## pristine W(110), ordered monolayer of the phosphonic acid C4H11O3P (R-PO(OH)2 → RPO3H* + ½ H2, R = butyl), 3.54 molecules per nm², 1 per cell
BEEF-vdW on rev-vdW-DF2 geometries results
remark: not checked against measurements
reaction energy per molecule (from the uncoated surface and the gas, negative if favourable): -2.44 eV
work function of the uncoated surface: 5.05 eV

## F atom adsorbed on Ru(0001) at an O precoverage of 11.8 nm⁻², 1.02 nm² cell
r2SCAN+rVV10//rev-vdW-DF2 results
remark: the same calculation in rev-vdW-DF2 missed its lab check on clean surfaces
adsorption energy (negative if bound): -3.38 eV
change in adsorption energy from the clean surface (positive if weaker): 0.84 eV